When C on N's site next to a vacancy of N in Si2N2O in Cmc21 (charge +3, spin 1/2, about C1 symmetry, nucleus: Si with 1 O at 1.61 Å and 3 N at 1.71 to 1.74 Å, 4.43 Å from the atom with the most spin) is calculated with r2SCAN on HSE06 geometries, the atomic spin population (Voronoi partitioning) is 0.002 electrons.

When the reaction of NbF5 with Si2H6 to form Nb(SiH3)F4 and SiH3F in the gas phase is calculated with ωB97X-D3(BJ), the 298 K reaction entropy at 1 bar is 21.2 J/(mol K) and the change in zero-point energy on reaction is 1.5 kJ/mol.